Calculations on orthorhombic silver aluminate with at 0 K, r2SCAN yield a maximum rij^S of 5.26 pm/V, a maximum clamped n³r/ε (ε along the applied field) of 4.42 pm/V and a clamped (n³r)_max of 40.4 pm/V.